Q: What does r2SCAN meta-GGA give for Sc3Ni4Sn2 [P-3m1]?
A: The mean Bader basin volume (Sc) is 10.9 Å³, the mean Bader basin volume (Ni) is 16.3 Å³ and the mean Bader basin volume (Sn) is 21.9 Å³.

Task: estimate the r2SCAN meta-GGA result for CrAu14Zn [Amm2].
Answer: mean Bader basin volume (Cr) 11.6 Å³, mean Bader basin volume (Au) 18.0 Å³ and mean Bader basin volume (Zn) 12.2 Å³

Task: estimate the r2SCAN meta-GGA result for Sr4RhGe [C2/c].
Answer: mean Bader basin volume (Sr) 26.5 Å³, mean Bader basin volume (Rh) 41.7 Å³ and mean Bader basin volume (Ge) 56.6 Å³

Task: estimate the r2SCAN meta-GGA result for C14 ScFe2.
Answer: mean Bader basin volume (Sc) 11.2 Å³ and mean Bader basin volume (Fe) 16.3 Å³

Q: What does r2SCAN meta-GGA give for CaSO3 [P21/c]?
A: The mean Bader basin volume (Ca) is 11.9 Å³, the mean Bader basin volume (S) is 10.7 Å³ and the mean Bader basin volume (O) is 14.3 Å³.

Q: What does r2SCAN meta-GGA give for Nb4NiC2 [Cmcm]?
A: The mean Bader basin volume (Nb) is 13.5 Å³, the mean Bader basin volume (Ni) is 16.9 Å³ and the mean Bader basin volume (C) is 11.6 Å³.

Task: estimate the r2SCAN meta-GGA result for Zn6Sb [P4/mmm].
Answer: mean Bader basin volume (Zn) 15.3 Å³ and mean Bader basin volume (Sb) 29.4 Å³

Task: estimate the r²SCAN+rVV10 result for BaCu2SnSe4 [Ama2].
Answer: mean Bader basin volume (Ba) 27.1 Å³, mean Bader basin volume (Cu) 15.2 Å³, mean Bader basin volume (Sn) 21.6 Å³ and mean Bader basin volume (Se) 32.1 Å³